Simulation summary

triclinic Au1 Ga1 Se2 (P1)
functional: rVV10
wavenumber of the lowest-lying optical phonon at the Brillouin zone centre (negative if imaginary): 53.99 cm⁻¹